{"formula": "wurtzite AlN", "sg": "P63mc, No. 186", "case": "hafnium-for-aluminum substitution, charge 0, spin 1/2, about Cs symmetry, nucleus: Al with 4 N at 1.90 to 1.92 Å, 2.98 Å from the atom with the most spin, mean of 2 alike", "xc": "DD-PBE0 on HSE06 geometries", "²⁷Al quadrupolar coupling constant [MHz]": -1.78, "N↑ − N↓ in the atom's Voronoi cell [electrons]": 0.121}